Simulation summary

The P_As defect in cubic Cu3AsSe4 (space group P-43m, no. 215) (1-in-8 replacement) was studied in r²SCAN+SOC, where its average DOS within approximately ±0.4 eV of the Fermi level equals 0.406 states/eV per atom.
NbMo3S4Se4 (space group P-6m2) was studied in HSEsol, where its average DOS within approximately ±0.4 eV of the Fermi level equals 0.177 states/eV per atom.
orthorhombic CdHg2Te3 (space group F222, no. 22) was studied in r2SCAN (remark: without LO-TO splitting), where its highest optical phonon frequency at Γ equals 117 cm⁻¹.
the orthorhombic ordered HfTa0.5Nb0.5O4(010) surface (space group Cmm2, no. 35) (film thickness 10.2 Å) was studied in r2SCAN (remark: doubtful: a label or description may not fit the structure that was computed), where its average DOS within approximately ±0.2 eV of the Fermi level equals 0.433 states/eV per atom.
tetragonal AuAg2GeSe4 (space group I-4, no. 82) was studied in r2SCAN, where its length of lattice vector a equals 5.914 Å and its length of lattice vector c equals 11.68 Å.
Sc substituting for Ru in Ru2B3 (space group P63/mmc) (1 in 16) was studied in LDA, where its average DOS within approximately ±0.4 eV of the Fermi level equals 0.248 states/eV per atom.
The neutral Co_P defect (next to 9 Co) in hexagonal Nb2Co12P7 (space group P-6, no. 174) (relative to the pure elements, supercell of 42 atoms) was studied in PBEsol, where its defect formation energy equals 3.09 eV.
rhombohedral Pd3Se8 (space group R-3, no. 148) was studied in r2SCAN, where its average DOS within approximately ±0.4 eV of the Fermi level equals 0.547 states/eV per atom.